Task: estimate the r2SCAN+D3(BJ) result for a neutral Se-on-Sb antisite (site 2 of 4) in Bi2Sb4Se4Te5 (P1) (30-atom cell) (remark: doubtful).
Answer: total spin moment per cell 0.000 μB and max. atomic spin moment ms 0.000 μB

Task: estimate the DFT-r2SCAN result for a thin (110)-oriented layer of NiK2O2 (about 11 Å thick, with Mn for the outermost Ni).
Answer: net spin moment 0.7 Bohr magnetons per atom

Task: estimate the r2SCAN+rVV10 result for the (100) Ni2Pt surface (C2/m) (15.4 Å film).
Answer: net spin moment 0.7 Bohr magnetons per atom

Task: estimate the DFT-r2SCAN result for a Te-for-Sn substitution (TeSn) in chalcopyrite SnCdAs2 (1 in 8).
Answer: energy of substitution 2.1 eV

Q: What does DFT-r2SCAN give for Cu2ZnI4 (P-42m)?
A: The lattice parameter a is 6.060 Å and the c-axis length is 5.940 Å.

Q: What does DFT-r2SCAN give for the (11-20) SnIn2Au2Pd3 surface (R3m) (6.6 Å film) (remark: doubtful)?
A: The density of electronic states g(E) within roughly 0.2 eV on either side of the Fermi level is 0.506 states/eV per atom.

Task: estimate the DFT-PBEsol result for ZnCuNiY (R3m).
Answer: density of electronic states g(E) within roughly 0.2 eV on either side of the Fermi level 0.561 states/eV per atom, mean Fermi speed 5.177 10⁵ m/s, Hill-averaged shear modulus GH 39.50 GPa, Young's modulus (Voigt–Reuss–Hill average) 103.9 GPa, elastic stiffness coefficient c11 182.7 GPa and elastic stiffness coefficient c12 84.23 GPa

Task: estimate the SCAN result for the (110) zircon-type ScAsO4 surface (4.8 Å film).
Answer: electron affinity χ 4.3 eV

Q: What does DFT-PBEsol give for Al3Fe3Mn2 (Immm)?
A: The lattice parameter a is 2.800 Å, the unit-cell edge length b is 3.947 Å, the c-axis length is 16.08 Å, the density is 6.699 g/cc, the average nearest-neighbour interatomic distance is 2.362 Å and the mean Mn–neighbor distance (14 nearest neighbors) is 2.580 Å.

Task: estimate the DFT-HSE06 result for the (100) surface of Co2PdSi2 (P4/mbm) (6.6 Å film).
Answer: density of electronic states g(E) within roughly 0.2 eV on either side of the Fermi level 0.276 states/eV per atom, spin polarization near EF -24.32 % and max. atomic spin moment ms 1.703 μB

Q: What does DFT-HSE06 give for the (001) surface of RbMnO4 (Pnma) (11.4 Å film)?
A: The IP is 8.4 eV.

Task: estimate the DFT-PBEsol result for Sn3Ge3SeS3Te2 (Cm).
Answer: ΔH_mix relative to Sn3Ge3Se4Te2 (Cm) and Sn3Ge3S4Te2 (Cm) 3.718 meV/atom

Q: What does HISS+SOC give for a sheet of In2PbF4 (I4/mmm) (4 layers)?
A: The IP is 4.9 eV.

Task: estimate the DFT-HSE06 result for the (101) Cu4NiIr surface (P4/mmm) (10.1 Å film) (remark: doubtful: it includes the strain energy of another functional's geometry).
Answer: specific surface energy 1.8 J m-2

Q: What does rev-vdW-DF2 give for MoWO6 (Pm)?
A: The cell volume per atom is 13 Å³ per atom.

Q: What does rev-vdW-DF2 give for Sn3ZrTeS7 (Pm)?
A: The E_form is -0.7 eV atom⁻¹.